Calculations on Co8SiGe3 (space group P-6m2) (at 2.5 GPa) with DFT (PBEsol) yield a mean atomic volume of 10.8 Å3/atom.
Calculations on IrPtGeSi (space group Pm, monoclinic) with MACE-MPA-0 (machine-learned potential) yield a lowest optical-branch frequency at the BZ center (negative for an imaginary mode) of 51.62 cm^-1.
With DFT (PBEsol), we obtain for Pb3ZnTe4 (space group R-3m, rhombohedral) a mean atomic volume of 30.5 Å3/atom.
With DFT (PBE), we obtain for SbNiO3 (space group R3, rhombohedral) a net magnetization of 0.00 μB/atom.
Calculations on Mo2SSe2Te (space group P3m1) (P3m1 order with 27% unlike pairs) with MACE-MPA-0+D3(BJ) (machine-learned potential) yield a ΔEf of -0.63 eV/atom.
Calculations on SnReSe4 (space group P2/m, monoclinic) with rev-vdW-DF2 yield a mean atomic volume of 23.2 Å3/atom.
With DFT (r2SCAN), we obtain for ordered Sc0.5In0.5N (space group P4/mmm, tetragonal) (+3.6% [110] uniaxial strain, lateral dimensions fixed) a computed energy band gap of 0.65 eV.
With r2SCAN+D3(BJ), we obtain for LiBiI4 (space group C2/m) a computed minimum direct band gap of 2.371 eV.